Calculated properties

r2SCAN+rVV10 run on HgIn4As4Se in R3m (remark: without LO-TO splitting) finished: highest optical phonon frequency at Γ = 227 cm-1
r²SCAN run on NaSr2AlP3 in C2/m finished: average frequency weighted by the Na partial VDOS = 153 cm-1, average frequency weighted by the Sr partial VDOS = 110 cm-1, average frequency weighted by the Al partial VDOS = 297 cm-1, average frequency weighted by the P partial VDOS = 233 cm-1
r²SCAN run on pyrite-type GeN2 in Pa-3 finished: mean on-site interatomic force constant (IFC) for Ge = 359 N/m, mean on-site interatomic force constant (IFC) for N = 398 N/m
HSE06 + spin-orbit coupling run on Ag2SiTe3 in Cc, hole transport finished: largest ratio of power factor to scattering time at 300 K = 6.9 ×10¹⁰ W/(m K² s), largest ratio of power factor to scattering time at 600 K = 19 ×10¹⁰ W/(m K² s), largest ratio of power factor to scattering time at 900 K = 29 ×10¹⁰ W/(m K² s)